Computed values

Compound; System; Method; Remark; Work function [eV]
Sb; 2D form; GGA-PBEsol; doubtful; 3.77
SnWS2Se2; 2D form; r²SCAN; -; 5.93
Hf2VS4Se2; 2D form; LDA; -; 5.94
ZrTe2; 2D form, uniaxial Δa/a0 = +1%, with a the shortest lattice vector; MS2; -; 5.01